According to r2SCAN, La2NiPd3Al2 [P3m1] has a bulk modulus B of 88 GPa.

According to r2SCAN, AuNi3YB [P6/mmm, no. 191] has a bulk modulus B of 163 GPa.

At the r²SCAN+rVV10 level, β-Tl2TeO3 shows a bulk modulus B of 26 GPa.

According to r2SCAN, Pd6LaAs4 [P-6m2, no. 187] has a bulk modulus B of 133 GPa.

According to r²SCAN+U, WVMnO6 [P-1, no. 2] has a bulk modulus B of 123 GPa.

At the r2SCAN level, YAl2Sn [P4/mmm] shows a bulk modulus B of 70 GPa.

At the r²SCAN+rVV10 level, SnGaAgSe4 [I-4, no. 82] shows a bulk modulus B of 35 GPa.

At the r2SCAN level, Zn4PdY5 [P4/mmm, no. 123] shows a bulk modulus B of 70 GPa.

At the r2SCAN level, BiBO3 [Pna2_1, no. 33] shows a bulk modulus B of 36 GPa.

According to r2SCAN, Rh3V12Si [Pmmm, no. 47] has a bulk modulus B of 227 GPa.

According to r2SCAN, SnZnTeO6 [P-31c, no. 163] has a bulk modulus B of 140 GPa.

According to r²SCAN+U, CoBaF5 [P2_12_12_1, no. 19] has a bulk modulus B of 43 GPa.